Computed values

anatase (TiO$_{2}$), Gd dopant on a Ti site (Gd$_{Ti}$)
functional: DD-RSH-CAM
remark: this charge state isn't settled
distance from the Gd atom to its nearest neighbour, O (charge +3): 2.07 Å
displacement of the Gd atom from the lattice site (charge +3): 0.62 Å
distance from the Gd atom to its nearest neighbour, O (charge +2): 2.12 Å
displacement of the Gd atom from the lattice site (charge +2): 0.13 Å
distance from the Gd atom to its nearest neighbour, O (charge +1): 2.14 Å
displacement of the Gd atom from the lattice site (charge +1): 0.13 Å

rhombohedral YOF, Gd dopant on an Y site (Gd$_{Y}$)
functional: r²SCAN
distance from the Gd atom to its nearest neighbour, O (charge -1): 2.28 Å
displacement of the Gd atom from the lattice site (charge -1): 0.07 Å
distance from the Gd atom to its nearest neighbour, O (charge -2): 2.27 Å
displacement of the Gd atom from the lattice site (charge -2): 0.13 Å

monoclinic HfO2 (P21/c), Gd on Hf's site
functional: HSE06
distance from the Gd atom to its nearest neighbour, O (charge +1): 2.18 Å
displacement of the Gd atom from the lattice site (charge +1): 0.18 Å